Simulation summary

Formula	Case	Functional	Remark	BE(I 3d5/2) relative to the Fermi edge with single-line experimental calibration [eV]
Ru(0001) with a quarter monolayer of atomic oxygen adsorbed at hcp hollows in a (2×2) arrangement	I atom (in ITi; bonded to Ti) of reacted TiI4 (split into ITi (on O and Ru) and 3 × I (on Ru)), adsorption density 0.99 nm⁻²	RPBE ΔSCF on r2SCAN+rVV10 geometries	its lab check passed, but had no case like this; other products may be lower	619.10
pristine Cu(111)	I atom (bonded to Hf, and to Cu of the surface; one of 2 alike) of intact adsorbed HfI4, adsorption density 1.14 nm⁻²	RPBE ΔSCF on r2SCAN+rVV10 geometries	its lab check passed, but had no case like this	619.72
Mo(110)-(2×1)-O (θ = 1/2, 3-fold hollow sites)	I atom (bonded to Hf, and to Mo of the surface) of intact adsorbed HfI4, adsorption density 0.89 nm⁻²	PBEsol ΔSCF on r2SCAN+rVV10 geometries	its lab check passed, but had no case like this	619.71
(2×2)-O_fcc/Ir(111) at θ_O = 0.25	I atom (bonded to Hf, and to 2 Ir of the surface; one of 2 alike) of intact adsorbed HfI4, adsorption density 0.98 nm⁻²	PBEsol ΔSCF on r2SCAN+rVV10 geometries	its lab check passed, but had no case like this; partly dissociated, with a bond stretched by over 18%; at best metastable, as a reacted form is lower; a bond of the surface opens	619.51